1. Sr2NiH5 (I4mm): r2SCAN unsigned quadrupole coupling constant (QCC) of Ni 23.8 MHz, frequency of the uppermost Ni NQR line 11.9 MHz